Lu3O6B in Cmc21
functional: PBE
calculated E_gap: 2.93 eV

Rh3Sn in I4/mmm
functional: r²SCAN
maximum atomic magnetic moment μ_max: 0.45 Bohr magnetons
saturation magnetization: 0.17 T
magnitude of the spin polarisation P at the Fermi energy: 52 %
energy of the lowest non-ferromagnetic order relative to the ferromagnetic state: 7 meV per magnetic atom

ZnCdF4 in I41/amd
functional: HSE06
calculated E_gap: 5.37 eV

TiMgLi2O4 in Pmn21
functional: r²SCAN
density: 2.82 g/cm^3
atomisation energy per atom: 5.46 eV/atom

TcVRbO5 in C2/c
functional: r2SCAN+U
E_f: -2.08 eV/atom

FeF4 (iron(IV) fluoride) in I4/m
functional: r2SCAN+U
mean atomic volume: 14.1 Å3/atom

S3Cl in C2/m
functional: r2SCAN+D4
density: 2.05 g/cm^3
decomposition energy (negative if stable): 116 meV atom⁻¹

Gd2Ge2WSiO12 in C2
functional: r2SCAN+U
remark: the magnetic order is undecided
net magnetic moment μ: 0.78 μB/atom

NaKSi8 in P3m1
functional: r2SCAN+rVV10
net magnetic moment μ: 0.00 μB/atom

MoCr2C2N in R-3m
functional: PBE
mean atomic volume: 8.9 Å3/atom

Sc3PS2Br2 in Immm
functional: r2SCAN+rVV10
net magnetic moment μ: 0.00 μB/atom

PdSCl in C2/m
functional: r2SCAN+rVV10
density: 4.55 g/cm^3
atomisation energy per atom: 3.48 eV/atom

AsCl3 (butter of arsenic) in P212121
functional: r2SCAN+D4
mean atomic volume: 28.4 Å3/atom

FeOs in Pm-3m
functional: r²SCAN
mean atomic volume: 12.9 Å3/atom

TcMnGa2 in Fm-3m
functional: PBE
mean atomic volume: 14.1 Å3/atom

USr2Te3 in C2/m
functional: PBE
calculated E_gap: 0.00 eV

AgNaTe in F-43m
functional: r2SCAN+rVV10
density: 5.37 g/cm^3
decomposition energy (negative if stable): 88 meV atom⁻¹
atomisation energy per atom: 2.82 eV/atom

NiBaTeO6 in P312
functional: r2SCAN+U
mean atomic volume: 14.3 Å3/atom

In3TlS5 in C2/m
functional: HSE06
calculated E_gap: 2.62 eV

HgPbTl2Se4 in I-42m
functional: r2SCAN+rVV10
density: 8.37 g/cm^3
decomposition energy (negative if stable): 88 meV atom⁻¹
atomisation energy per atom: 2.75 eV/atom

BePd2Co2 in I4/mmm
functional: r²SCAN
net magnetic moment μ: 0.00 μB/atom

CuLi5O3 in Cccm
functional: r²SCAN
density: 3.07 g/cm^3
decomposition energy (negative if stable): 27 meV atom⁻¹
atomisation energy per atom: 3.98 eV/atom

Li11Mn2O7 in P1
functional: PBE
calculated E_gap: 0.81 eV

TiZrLi4O6 in C2
functional: DD-r2SCANH with spin-orbit coupling
DD-r2SCANH minimum direct gap minus fundamental gap: 0.07 eV

Ba5Bi2O11 in Amm2
functional: HSE06
calculated smallest direct band-gap energy Eg,dir: 2.74 eV

ScCoAc2O6 in Fm-3m
functional: PBEsol
mean atomic volume: 12.1 Å3/atom

YTlS2 in R-3m
functional: PBE
mean atomic volume: 26.5 Å3/atom

GaZnMn2 in P4/mmm, transition: Curie
functional: PBE linear response
linear-response Curie–Weiss temperature ΘCW: 512 K
spin-wave bandwidth (linear response): 195 meV
spin-wave stiffness D from linear response: 297 meV Å²

LiPtH2 in P4/mmm
functional: r²SCAN
E_f: -0.43 eV/atom

MnCuRb2Cl6 in I4/mmm
functional: r2SCAN+rVV10
density: 3.51 g/cm^3
atomisation energy per atom: 3.44 eV/atom
density of states at the Fermi level: 0.093 per eV per atom

Na2CrMnAs2 in Pccm
functional: r²SCAN
density: 4.18 g/cm^3
decomposition energy (negative if stable): 18 meV atom⁻¹
atomisation energy per atom: 2.98 eV/atom
density of states at the Fermi level: 0.47 per eV per atom

CoNa4O4F in C2/m
functional: r²SCAN
mean atomic volume: 13.1 Å3/atom